Computed values

crystal  symmetry  system  functional  remark  result
AgInSiSe4  I-4, no. 82  Hf_In defect, on 1 of 5 sublattice sites  AM05  -  total spin magnetic moment of the cell 0.926 Bohr magnetons; maximum site-projected spin moment 0.528 Bohr magnetons
Cd4HgSe2Te3 (010) surface  R3m, no. 160  film 9.0 angstroms in thickness  PBEsol+D3(BJ)  -  calculated band gap 1.3 eV
SnPtSe4  -  nanosheet  rSCAN  -  electron affinity (EA) 4.8 eV
Rb2AuCuTe2  C2/m, no. 12  -  PBEsol  -  shear sound speed (polycrystalline) 0.907 km s⁻¹; Debye temperature ΘD from the average sound velocity 90.54 K
Ca2RuSi2  C2/m  (001) surface, 8.8 Å film  r2SCAN+rVV10  -  density of states within about 0.2 eV of the Fermi energy 0.703 states/eV per atom
SrCrF4  I4/mcm  neutral Sr interstitial, 24-atom cell  r2SCAN  doubtful: two programs disagree under PBEsol  maximum site-projected spin moment 4.266 Bohr magnetons
ordered Ba0.75Ca0.25Te  Cmmm, no. 65  Sb_Te defect (next to 5 Ba and 1 Ca), on 1 of 16 sublattice sites  r2SCAN  -  substitution energy E_sub 2.6 eV
NaCdAs  F-43m  (110) surface, 9.2 Å film  HISS  -  calculated direct gap Eg,dir 1.047 eV
Sc2Bi3SbTe9  P1, no. 1  -  rVV10  -  calculated max. energy gap near EF 0.738 eV; calculated energy separation between the highest filled and lowest empty states 0.738 eV
In2Al3P3S3  Pmm2  -  vdW-DF  -  V/N 25 Å^3/atom
ScPt2Zn (100) surface  I-4m2, no. 119  film 5.7 angstroms in thickness  WC  -  work function φ 4.4 eV
SrAs  Immm, no. 71  neutral V_As defect, cell size N_atoms = 32  r2SCAN  -  greatest distance moved by any host atom 0.577 Å
MgNiSi  P4/nmm, no. 129  Al_Ni defect, on 1 of 8 sublattice sites  PBEsol  -  density of states within about 0.4 eV of the Fermi energy 0.460 states/eV per atom
Co2AgAl3  P4/mmm, no. 123  neutral Al_Co defect, cell size N_atoms = 24  LDA  -  density of states within about 0.4 eV of the Fermi energy 0.467 states/eV per atom; spin polarization near the Fermi level 0.15 %; total spin magnetic moment of the cell 0.143 Bohr magnetons; maximum site-projected spin moment 0.038 Bohr magnetons
HfTi2VO8 (010) surface  Immm, no. 71  film 9.8 angstroms in thickness  vdW-DF2  -  density of states within about 0.2 eV of the Fermi energy 0.193 states/eV per atom; spin polarization near the Fermi level 93.44 %; maximum site-projected spin moment 1.684 Bohr magnetons
InGaAlAs3  C2, no. 5  neutral In_Ga defect (site 1 of 2), 36 atoms per supercell, pure elements as reference  PBEsol  -  energy of formation 0.3 eV